Calculated properties

[r²SCAN] Co3B (space group Pnma, No. 62), (001) slab: electron work function = 4.74 eV